Simulation summary

We ran PBE+D3(BJ) on an ultrathin sheet of MoPBr (P63mc, no. 186) (1-layer) (remark: doubtful) and found that its ionization potential is 3.42 eV.
When an ultrathin sheet of AlCl3 (aluminum chloride) (with +1% equibiaxial strain applied in the sheet plane) is calculated with LDA, the ionization potential is 7.78 eV.
When zinc-blende CdS(110) (10.5 Å thin film) is calculated with PBE0@PBE, the ionization potential is 7.00 eV. When CdS (phase not stated) is measured, the ionisation energy is 6.7 eV (single crystal, (110) face, 1x1 surface).
When a sheet of InGaSSe is calculated with LDA (remark: doubtful), the ionization potential is 6.10 eV.
We ran PBE0@PBE on a sheet of GaTeCl (Pnnm) (1 layer) and found that its ionization potential is 7.36 eV.
When an ultrathin sheet of BiSbSe2Te (R3m, no. 160) (1-layer) is calculated with PBE+D3(BJ), the ionization potential is 5.55 eV.
When a (11-20) slab of Pb2SnCd2S5 (lead tin cadmium sulfide) (R3m, no. 160) (8.0 Å thin film) is calculated with GGA-PBEsol, the ionization potential is 4.85 eV.
When rock-salt PbSe(110) (17.5 Å thin film) is calculated with GGA-PBE, the ionization potential is 4.62 eV.